Computed values

We ran MS0 on CsCl-type cobalt monosilicide (+1% [001] uniaxial strain, lateral dimensions fixed) and found that its magnetization M is 0.47 μB/atom.

When Co$_2$CuAl (space group Fmmm) is calculated with MACE-MPA-0 (machine-learned potential), the mean atomic volume is 11.6 Å^3/atom.

When potassium iododichloride (space group P6$_3$/mmc) is calculated with DFT (r2SCAN), the ρ$_{calc}$ is 2.355 g/cm³, the average nearest-neighbor distance is 2.721 angstrom, the cell length a is 4.978 angstrom, the lattice parameter c is 15.57 angstrom and the K-site bond length averaged over the 6 nearest neighbours is 3.162 angstrom.

We ran DFT-PBEsol on Fe$_4$Pd$_3$Pt (space group C222) and found that its mixing enthalpy with respect to I41/amd FePt and I41/amd FePd is -8.794 meV atom⁻¹, its isotropic Poisson ratio (VRH) is 0.341, its isotropic aggregate V$_P$ is 5.101 km s⁻¹, its transverse acoustic velocity v$_T$ in polycrystalline form is 2.509 km s⁻¹ and its Debye temperature from elastic constants is 354.1 K.